Calculated properties

- clean GaAs(110) slab, F atom (in F3S, which has no bond to the surface; bonded to S; F-S 1.53 Å) of reacted SF6 (split into F3S (with no bond to the surface) and 3 × F (on Ga)), coverage 0.74 per nm²: r2SCAN on r2SCAN+rVV10 geometries (remark: other products may be lower; less sure, as electrons probably drifted into a level that the hole pulls down; a charge-transfer final state, so the main line may lie higher) Bader charge on F in the core-hole state, including the charge of the hole 0.03 e, ΔN_Bader of the adsorbate (core-hole state minus ground state, overestimates charge transfer) 0.56